DFT results

compound & space group & system & theory & remark & result \\
\hline
SiCl2 adsorbed on Mo(110) precovered with 14.3 Si per nm² & - & 1.12 nm² cell & rev-vdW-DF2 & this method missed its lab check on clean surfaces; the surface itself rearranges; the layer rearranges into a higher form than its reference, and a lower one may exist & adsorption energy E$_{ads}$ (negative = bound) -1.87 eV; adsorption energy relative to that on the clean surface (positive = destabilized) 1.20 eV \\
a shorted capacitor of tetragonal (P4mm) KNbO3 (001) between Al(001) electrodes & - & 17 cation planes thick, ending in KO, fcc Al strained to fit the film, abrupt single-domain model, at the interface that the polarization points away from & r2SCAN+rVV10 & not checked against measurements; an electrode reconstructed & areal density of O(film)–Al(electrode) contacts 6.3 per nm²; shortest O(film)–Al(electrode) distance 1.74 Å; mean interfacial bond length between film O and electrode Al 1.74 Å; areal density of K(film)–Al(electrode) contacts 31.7 per nm²; shortest K(film)–Al(electrode) distance 3.19 Å; mean interfacial bond length between film K and electrode Al 3.41 Å \\
Ti-substituted β-Ga$_2$O$_3$ (C2/m, Ti on Ga sites, Ti/(Ti+Ga) = 4.17 at.%, 1.6×10²¹ cm⁻³) & - & periodic array of neutral dopants, site beside 6 O, at the undoped r2SCAN lattice, a competing form, moved to the site beside 4 O, site symmetry m & r²SCAN & not checked against measurements & energy relative to the preferred form with site symmetry m 0.69 eV; average distance from Ti to its nearest neighbors 1.899 Å; distance from Ti to its closest neighboring atom 1.851 Å; maximum nearest-neighbour distance of Ti 1.921 Å; Ti offset from the regular lattice position 0.20 Å; spin magnetic moment per dopant atom 0.86 Bohr magnetons \\
clean (0001) facet of Ru & - & aniline adsorbed, supercell area of 1.01 nm² & optB88-vdW//r2SCAN+rVV10 & not checked against measurements & molecular ΔE$_{ads}$ (negative for binding) -2.75 eV \\
amorphous InGaZnO$_4$ with a low mass density of 5.24 g cm⁻³ & - & O atom (neighbours Zn at 1.97 Å (which has 4 O), In at 2.07 Å (6 O), In at 2.14 Å (5 O)), quenched structure 3, no defects, broadening of 1 eV, energy axis shifted so the ZnO peak matches experiment & r2SCAN with a full core hole & such values missed their lab check; a learned potential made the glass & O K-edge XAS peak position (5th of 5 peaks) 547.3 eV \\
Mn–Ta pair (neutral atoms, isolated) & - & lowest-lying state found, classical elastic scattering, repulsive part of the interaction, vs. relative kinetic energy & scalar-relativistic CCSD(T) & not checked against measurements; less sure, as one determinant describes the pair poorly & momentum-transfer cross section at 100 eV 3.78 Å²; momentum-transfer cross section at 300 eV 2.53 Å²; momentum-transfer cross section at 1000 eV 1.50 Å²; momentum-transfer cross section at 3000 eV 0.831 Å² \\
B–Ag pair (neutral atoms, isolated) & - & b = 0 trajectory on the lowest electronic state found, as a function of relative translational energy & scalar-relativistic r2SCAN & not checked against measurements & distance of closest approach at 1 eV 1.506 Å; distance of closest approach at 3 eV 1.411 Å; distance of closest approach at 10 eV 1.233 Å; distance of closest approach at 30 eV 1.025 Å; distance of closest approach at 100 eV 0.796 Å; distance of closest approach at 300 eV 0.597 Å \\
NH$_2$/H-terminated GaN(10$\bar{1}$0), with one NH$_2$ per surface Ga and one H per surface N & - & reaction N-H* + N-GaMe2* → (N)2GaMe* + CH4 (later ligand exchange; following N-H* + GaMe3 → N-GaMe2* + CH4; the grafted Ga is bonded to one N and one NH2 of the surface), surface supercell of 0.99 nm² & RPBE//r2SCAN+rVV10 & not checked against measurements & ΔE$_r$ at the best site identified, products at infinite separation -0.13 eV \\
the gas-phase reaction Al(CH3)2Br → Al(CH3)Br + CH3 & - & - & rev-vdW-DF2//PBE0-D3(BJ) & not checked against measurements & reaction enthalpy at 298 K 324.7 kJ/mol \\
water attack on cluster-modeled SiCN (Si(CH$_3$)(NH$_2$)$_2$-NHSiH$_3$) with Si-N bond rupture in aqueous solution & - & neat H₂O, associative path, 3 added explicit H₂O & ωB97M-V/SMD//B3LYP-D4 & this method missed its lab check; ωB97M-V's Si-N barriers are far below those from measured etch rates & activation free energy at 25 °C (largest rise from the reactants or any earlier minimum) 76.5 kJ/mol; log₁₀(k$_{TST}$/s⁻¹) per bond (pure H₂O, 25 °C) -0.6 \\
Al(N(CH3)2)I2 adsorbed on Al-terminated γ-TiAl(110) & - & - & detailed balance with unit sticking on r2SCAN+rVV10//rev-vdW-DF2 & the same calculation in rev-vdW-DF2 missed its lab check on binding energies; some starts fell apart, so it may be short-lived; the slab's lower magnetic state isn't used & lg(k$_{des}$/s⁻¹) at T = 200 °C -9.8; lg(k$_{des}$/s⁻¹) at T = 300 °C -4.9; lg(k$_{des}$/s⁻¹) at T = 400 °C -1.4 \\
alpha-quartz SiO2 & P3221 & interstitial Ga, in the lowest form on its migration path & r²SCAN & not checked against measurements & lowest principal value of the elastic dipole tensor for q = +1, E$_F$ = E$_{VBM}$ (positive = expansive) 3.5 eV; intermediate principal value of the force dipole tensor (elastic dipole, positive for dilation of the crystal) in the +1 charge state, E$_F$ at the valence band top 6.4 eV; largest principal elastic dipole component, q = +1, Fermi level referenced to and set at the VBM (positive sign for lattice dilation) 11.1 eV \\
outward hopping of atomic N at the Rh(110) facet & - & 1.6 N atoms/nm², from the lowest-energy site at a depth of 2.15–4.3 Å to the lowest-energy site within 2.15 Å below the surface & RPBE on rescaled rev-vdW-DF2 geometries & run without spin, though it may be magnetic & overall energy barrier without zero-point correction 1.09 eV \\
Cl-covered Si(110) & - & reaction PH3(g) + Cl* → PH2* + HCl(g) (exchange with a surface group; the two bonds swap partners) at a surface Si atom, surface supercell of 1.25 nm² & r2SCAN+rVV10 & includes the strain of a crowded layer & ΔE$_{ZPE}$ of the intrinsic activation barrier (adsorbed state → TS) 0.00 eV; ΔZPE of the transition state relative to the separated reactants 0.02 eV; zero-point correction to E$_{ads}$ before reaction 0.03 eV; difference in zero-point energy between the separated products and the separated reactants (products minus reactants) -0.01 eV \\
dissociation of adsorbed WO$_2$F$_2$ into adsorbed WOF$_2$ and O on W(110) & - & - & optB88-vdW//rev-vdW-DF2 & this method puts whole depositions too far uphill & ΔE$_r$ (each adsorbed species calculated separately) -0.56 eV \\
gas-phase ion-pair formation e⁻ + InCl2(OEt) → InCl2⁻ + OEt⁺ (rearranged) + e⁻ & - & - & ωB97M-V//ωB97X-D3(BJ) & not checked against measurements & thermodynamic threshold energy at 0 K 5.83 eV \\
Ir(100) surface carrying 0.9 adsorbed hydrogen atoms per nm², with no termination before adsorption & - & cell area 1.18 nm² & RPBE//r2SCAN+rVV10 & r2SCAN+rVV10 missed its lab check on level shifts & work function 5.40 eV; Δφ vs. the unmodified surface 0.00 eV \\
TaN & P$\bar{6}$m2 & vacancy-mediated silver diffusion, substitutional on the Ta site, paired with V_Ta & r²SCAN & not checked against measurements; activation energies built on it missed their lab check & E$_m$ in the (001) plane 3.24 eV; upper bound on the migration barrier for three-dimensional diffusion 4.62 eV; maximum saddle-point energy of the dopant-moving jumps, with the lowest dopant–vacancy pair as zero 1.61 eV \\
gaseous MoCpH & - & name: (cyclopentadienyl)hydridomolybdenum & PBE0-D3(BJ)//ωB97X-D3(BJ) & the singlet is spin-contaminated, so the true gap is probably about twice this; a ground state's spin is unsure & singlet energy relative to the triplet (without ZPE) 0.25 eV \\
diffusion of the Cu vacancy along the coincidence interface of Al-terminated θ-CuAl2(001) with TiN(001) & - & domain-matched at 1:4 surface unit cells, 0° twist, TiN carrying strains of 0.3% and 0.3% & GGA-PBEsol & the same calculation in r2SCAN missed its lab check; an idealized interface & activation energy for migration along [010] 1.27 eV; activation energy for migration along [$\bar{1}$00] 1.27 eV; excess migration barrier over bulk for the easiest direction 0.49 eV; migration barrier in the easiest direction minus the bulk's, plus the segregation energy 0.56 eV \\
native copper oxide modeled as Cu$_2$O(100) with 5.6 bridging OH nm⁻² & - & tetrakis(dimethylamido)hafnium adsorbed on a full inhibitor layer of butylphosphonic acid (bound by BuPO3H2 + OH* → PC4H10O3* + H2O; 5.6 per nm²), less one molecule per cell,, 10 Pa gas pressure, 1.43 nm² cell & transition-state theory on rev-vdW-DF2//r2SCAN+rVV10 & not checked against measurements; the reference layer relaxed to a lower form; with estimated vibrations & log10 of the equilibrium fractional coverage of the molecular (non-dissociated) precursor state at 250 °C, ignoring its reactions -10.0 \\
RuOF$_2$⁻ + F dissociation channel of electron attachment to an isolated RuOF$_3$ molecule & - & - & r2SCAN-D4//ωB97X-D3(BJ) & not checked against measurements & thermodynamic threshold energy at 0 K 1.03 eV \\
first transition state in the aqueous cleavage of the Si-O bond of Si(OH)2-O in the ring Si(OH)2O(SiH2O)3 (a cluster model of SiO2) by OH⁻ & - & 3 further explicit waters, etchant at 1 mol/L, associative path; at this point: Si-O forms and H transfer & B3LYP-D4/C-PCM & - & distance between the central Si and the leaving O 1.644 Å; magnitude of the imaginary vibrational frequency 188 cm⁻¹; bond-forming Si–O distance 2.408 Å; ∠(forming bond, bond to LG) 83 degrees \\
TiN (100), bare & - & reaction [CH3O]* + Hf(NMe2)4 → NMe2* + [CH3O]Hf(NMe2)3 (Hf(NMe2)4 = tetrakis(dimethylamido)hafnium) at a full inhibitor layer of trimethoxy(propyl)silane (bound by Si(nPr)(OMe)3 → SiC5H13O2* + CH3O*; 1.7 per nm²), less one molecule per cell,, supercell area of 1.78 nm² & rev-vdW-DF2//r2SCAN+rVV10 & not checked against measurements; in the adsorbed product the ligand only bridges to the surface & energy of the adsorbed products relative to the separated reactants -0.87 eV \\
clean MgO(100) with adsorbed NH$_3$ & - & intact molecule, surface coverage 0.71 nm^-2 & RPA@PBEsol//r2SCAN+rVV10 & - & adsorption energy (negative if bound) -0.54 eV \\
gas-phase dissociative ionization e⁻ + MgH(NMe2) → Mg(NMe2) + H⁺ + 2 e⁻ & - & - & CCSD(T)//ωB97X-D3(BJ) & not checked against measurements & thermodynamic threshold energy at 0 K 16.57 eV \\
loss of H⁻ from SnHI on gas-phase electron attachment to leave neutral SnI & - & - & PBE0-D3(BJ)//ωB97X-D3(BJ) & not checked against measurements & thermodynamic threshold energy at 0 K 1.79 eV \\
rutile SnO2 & P42/mnm & vacancy of Sn, charge -2, spin 1, about Ci symmetry, nucleus: Sn with 6 O at 2.04 to 2.07 Å, 3.96 Å from the atom with the most spin, mean of 2 alike & PBEsol on HSE06 geometries & this charge is never the stable one & site spin magnetisation (Voronoi-cell integration) 0.000 electrons \\
gallium and niobium co-doped tetragonal-phase ZrO$_2$ (P42/nmc), at 12.5% and 12.5% of cation sites, respectively & - & stress-free, Zr$_{24}$Ga$_4$Nb$_4$O$_{64}$ SQS supercell, one configuration & GGA-PBEsol & the same calculation in r2SCAN+rVV10 missed its lab check; the tetragonal cell is distorted, and is tetragonal only on average & energy above the monoclinic phase 31.5 meV per formula unit \\
beta-Si$_3$N$_4$ & - & vacant nitrogen site neighboring a vacant silicon site (VN–VSi), N site surrounded by 3 Si atoms averaging 1.74 Å away, m$_{tot}$(q = 0) = 1 μB, m$_{tot}$(q = -1) = 0 μB, q = 0 not in its ground-state configuration & r²SCAN & - & mass-weighted displacement ΔQ between charge states 0 and -1 0.87 amu^½ Å; maximum displacement of any atom between the q = 0 and q = -1 geometries 0.09 Å \\
Mg-substituted SrTiO$_3$ perovskite (1 Mg replacing Ti, 1 O vacancy, 8-f.u. cell) & - & lowest-energy configuration found, zero stress, space group P1, pseudocubic axes with a ≤ b ≤ c & PBEsol on r2SCAN+rVV10 geometries & this method missed its lab check; its symmetry isn't settled & ε$_∞$,aa 5.69; clamped-ion permittivity along the b axis 5.68; ε^∞_cc 5.70 \\
aqueous C6H8NO6⁻ & - & singlet, protonated at amine N and carboxyl O; ligand, in any protonation state: nitrilotriacetate & B3LYP-D4/C-PCM with no outer waters & - & maximum harmonic vibrational wavenumber 3687 cm⁻¹ \\